Within B3LYP-D4/C-PCM, the H2SO5-induced oxidation in water of the Si–Ge linkage in a Si(GeH3)(OH)2–GeH3 cluster representing SiGe (3 more explicit waters, c(etchant) = 1 mol/L, etchant preassembled, oxidation in one step) (remark: this method missed its lab check; a structure keeps a stray imaginary mode; ωB97M-V's barriers for Ge and SiGe are far above those from measured etch rates) is found to have a free energy difference at 25 °C between the two points that fix the ωB97M-V barrier (upper minus lower) of 76.0 kJ/mol. A pair made of N at the O position and N at the O position in zinc oxide (ZnO) (charge-state-specific ground-state geometry) was studied in HSE06 hybrid DFT (remark: not checked against measurements), where its lowest of the three principal elastic dipole components, charge +2, Fermi level pinned to the VBM (positive = lattice dilation) equals 10.8 eV, its middle eigenvalue of the elastic dipole tensor, charge state +2, EF at the valence band maximum (positive for lattice expansion) equals 13.7 eV and its largest eigenvalue of the defect force-dipole tensor at charge +2, with the Fermi level at the valence band edge (positive when the defect expands the lattice) equals 14.6 eV. HF-induced B–O bond rupture in aqueous solution for the borosilicate glass model BF2-OSi(OH)3 (associative attack at 1 molar etchant, with 3 more water molecules included explicitly) was studied in LC-ωPBE-D3(BJ)/SMD//B3LYP-D4 (remark: this method missed its lab check), where its G(reactant complex) − G(separated reactants) at 25 °C equals 17.2 kJ/mol, its relative Gibbs energy of the intermediate adduct (25 °C, separated reactants taken as zero) equals -47.7 kJ/mol and its ΔG of the product complex vs. separated reactants (25 °C) equals -37.4 kJ/mol. Within HSE06 ΔSCF on r2SCAN+rVV10 geometries, a C atom (bonded to 2 H, C and Ru) of intact adsorbed (2,4-dimethylpentadienyl)(ethylcyclopentadienyl)ruthenium on dried a-SiO2 with strained, exposed Si atoms and 1.4 free OH groups per nm² (adsorbed at an areal density of 0.69/nm²) (remark: not checked against measurements; one small patch, and a learned potential made the glass; the surface is metastable, as it has a lower form) is found to have a core-level C 1s binding-energy shift (relative to C bonded to 2 H, C and Ru in gaseous Ru(EtCp)(dmpd)) of 1.44 eV. Within r2SCAN+rVV10 with PBEsol's Born charges and ε∞, rutile TiO2 with 1 La for Ti and 1 F for O in 16 formula units (lowest arrangement found, stress-free, space group Cm, the ideal rutile cell's axes a ≤ b, single domain at 0 K and fixed strain) (remark: this method missed its lab check; the rutile cell is partly reconstructed; the rutile cell can't hold a distortion that may lower it; the cell is polar, so this may be a frozen ferroelectric's response; undoped rutile TiO2 comes out much too soft) is found to have a ΔD/(ε0 ΔE) along b between E = ±1 MV/cm of 104, a b-axis induced polarization at E = 1 MV/cm (stiffer bias polarity) of 9.12 μC/cm2, a dielectric energy density at 1 MV/cm applied in the less easily polarised sense of the b axis of 4.02 J/cm³, an induced polarization ΔP at E = 1 MV/cm in the more polarizable sense of b of 9.18 μC/cm2 and a charged energy density for a b-axis field of 1 MV/cm with the dielectrically softer polarity of 4.07 J/cm³. An O atom (bonded to 3 In and 1 Zn; 3.22 Å from the defect) at an O vacancy (charge 0; the missing O was bonded to 1 In, 1 Ga and 2 Zn; nearest metals Ga at 1.5 Å, Zn at 1.8 Å, In at 2.3 Å, Zn at 2.6 Å and Ga at 3.4 Å) in amorphous InGaZnO4 cooled from the melt at 270 K/ps was studied in HSE06 on r2SCAN geometries (remark: such values missed their lab check; a learned potential made the glass; the structure isn't a minimum in HSE06; includes a lasting rearrangement of the glass), where its ¹⁷O quadrupolar coupling constant C_Q equals 3.42 MHz. The reaction Ru(EtCp)2 → C14H17Ru* + H* (by C-H scission; Ru(EtCp)2 = bis(ethylcyclopentadienyl)ruthenium) at a full inhibitor layer of 1,3-dimethylimidazol-2-ylidene (bound by IMe → C5H7N2* + ½ H2; 3.4 per nm²) on bare Cu(111) surface (surface cell area 1.48 nm², p = 10 Pa) was studied in transition-state theory on rev-vdW-DF2//r2SCAN+rVV10 (remark: not checked against measurements; an unconfirmed saddle; the inhibitors move aside, over an unknown barrier; with estimated vibrations), where its Arrhenius activation energy for reaction from the adsorbed state (250 °C) equals 2.42 eV, its common logarithm of the forward reaction rate coefficient (per second, from the adsorbed state) at 250 °C equals -9.4, its log10 kr (reverse reaction, kr in s⁻¹) at 250 °C equals 9.5 and its log10 of the reaction probability at 250 °C equals -22.9. Within self-consistent HSE06 on r2SCAN+rVV10 geometries, the Al(111)/wz-GaN(0001)/Al(111) heterostructure under short-circuit conditions (8 cation planes thick, fcc Al strained to fit the film, single domain) (remark: not checked against measurements; an electrode reconstructed; an interface reacted; sensitive to the k-mesh; a hybrid is unreliable in the metal) is found to have an internal electric field along the film normal (positive along the polarization) of 1.2 MV/cm. Within HSE06 hybrid DFT, oxygen vacancy with incorporated nitrogen near the interface of amorphous SiO2 on amorphous InGaZnO4, model 2 (a-SiO2 side of interface 2, d = 1.8 Å) (remark: one site in one model; this method missed its lab check) is found to have an ε(+3/+2) − E_VBM, a-InGaZnO4 of 0.53 eV, an ε(+2/+1) − E_VBM, a-InGaZnO4 of 1.13 eV, an ε(+1/0) − E_VBM, a-InGaZnO4 of 1.62 eV and an ε(0/-1) − E_VBM, a-InGaZnO4 of 2.12 eV. a Si dangling bond (backed by two Ge and one Si) with added H near the interface of HfO2/SiO2 on Si0.75Ge0.25(001) strained to Si (0.6 Å into the Si0.75Ge0.25 from interface 4, the lower (001) face of Si0.75Ge0.25 against SiO2) was studied in HISS (remark: one site in one model; a lower structure may be missing; the same calculation in HSE06 missed its lab check), where its energy of reaction for passivation, with the atomic chemical potential fixed by H2 molecules and EF at the centre of the Si0.75Ge0.25 band gap (negative if energy is released) equals -1.13 eV. Within rev-vdW-DF2, the Si2Cl6* → SiCl2SiCl3* + Cl* step on the Si-terminated PtSi(011) slab (axes b < a < c) (remark: not checked against measurements) is found to have a reaction energy with each species adsorbed separately of -1.53 eV. Within HSE06 ΔSCF on r2SCAN+rVV10 geometries, a C atom (in C2H7GaN; bonded to 2 H, C and Ga) of the adsorbed product of the step N-GaEt2* + NH3 → N-GaEt(NH2)* + C2H6 (earlier: GaEt3 binds at N-H and loses Et as C2H6) on NH2/NH-terminated β-Si3N4(0001) with 6.0 NH2 nm⁻² and 6.0 NH nm⁻² (adsorbed at an areal density of 0.67/nm²) (remark: not checked against measurements; the product may have lower forms) is found to have a core-level C 1s binding-energy shift (relative to C bonded to 2 H, C and Ga in gaseous GaEt3) of -1.55 eV. Within HSE06 (partly with r2SCAN force constants) + T-matrix and Boltzmann transport, Mg at the Ge position in zinc-blende Ge0.5Si0.5 [F-43m, cubic] (ordered structure, -2 charge state, defect concentration 1×10²⁰ cm⁻³, electron-phonon scattering neglected) (remark: the same calculation in r2SCAN missed its lab check on dopants that give free carriers; the change in the bonds probably reaches beyond the atoms calculated; the real, disordered material conducts heat much less well) is found to have an average rate of phonon scattering by defects at 0.5 THz of 0.031 ns⁻¹, an average rate of phonon scattering by defects at 1 THz of 0.51 ns⁻¹, an average rate of phonon scattering by defects at 1.5 THz of 3.0 ns⁻¹, an average rate of phonon scattering by defects at 2 THz of 15 ns⁻¹, an average rate of phonon scattering by defects at 3 THz of 110 ns⁻¹ and an average rate of phonon scattering by defects at 4 THz of 59 ns⁻¹. Within PBEsol on rescaled r2SCAN geometries, a free-standing (010) slab, 0.67 nm thick, of nickel monosilicide (NiSi) [Pnma, orthorhombic] (4 layers of atoms, upper face decorated with ordered oxygen adatoms at an areal density of 3.5 nm⁻²) (remark: this method missed its lab check on elements' work functions) is found to have an average work function of the top and bottom surfaces of 4.88 eV. the aqueous cleavage of the Zr-N bond of Zr(OH)3-NHZr(OH)3 (a cluster model of the oxidised surface of a nitride of Zr) by F⁻ (3 further explicit waters, etchant at 1 mol/L, a path on which the metal first binds the new group) was studied in LC-ωPBE-D3(BJ)/SMD//B3LYP-D4 (remark: this method missed its lab check; the change with temperature is unreliable; the metal has fewer neighbors than in many solids, so may react far more easily than its film; the metal may hold too few waters; ωB97M-V's barriers on metals are below measured ones; forms with a further bridge, which can be much lower, were left out), where its log10 of the reaction rate per bond in 1/s from the Eyring equation at 80 °C with 1 M etchant equals 3.8. La-doped wurtzite Al0.75Sc0.25N with La on 8.33% of cation sites (zero external stress, random alloy modelled by one Al32Sc12La4N48 SQS) was studied in DFT-LDA (remark: the same calculation in HSE06 missed its lab check), where its calculated band gap Eg (counting any defect levels) equals 2.49 eV.